Simulation summary

In3NbS6 (C2/m) by r2SCAN+rVV10 -> calculated band-gap energy 0.00 eV
LiSr2FeN2 (P42/mmc) by HSE06 hybrid DFT -> calculated band-gap energy 0.00 eV
Zr4Co2In4Sn (P2/m) by r2SCAN meta-GGA -> calculated band-gap energy 0.00 eV
In3WN5 (P63/mmc) by r2SCAN meta-GGA -> calculated band-gap energy 0.57 eV
V2Mo5N8 (P63/mcm), no spin by r2SCAN meta-GGA -> calculated band-gap energy 0.00 eV
Ca4Nd4Cu3Al2O16 (I4/mmm) by HSE06 hybrid DFT (remark: 4f levels left out) -> calculated band-gap energy 2.40 eV
Hg2ZnSe2I2 (C2) by HSE06 hybrid DFT -> calculated band-gap energy 2.08 eV
FeBSe3 (C2/m) by r2SCAN+rVV10 -> calculated band-gap energy 0.00 eV
BaSbTe3 (P21/c) by r2SCAN meta-GGA -> calculated band-gap energy 0.18 eV
ordered In0.5Ga1.5S3 (Pnma) by r2SCAN+rVV10 -> calculated band-gap energy 1.94 eV
Y2C3Sb (R-3m) by r2SCAN+rVV10 -> calculated band-gap energy 0.00 eV
SrAuGaSe3 (P4cc) by r2SCAN meta-GGA -> calculated band-gap energy 1.53 eV